CrTiSnO6 in P4_2nm, No. 102; r²SCAN+U; me* 7.40 m_0